hexagonal Cs₆CuAgO₂ (space group P-6m2, no. 187); rSCAN (remark: doubtful: it includes the strain energy of another functional's geometry); energy of mixing from Cs3AgO and Cs3CuO in the P63/mmc structure 0.083 meV/atom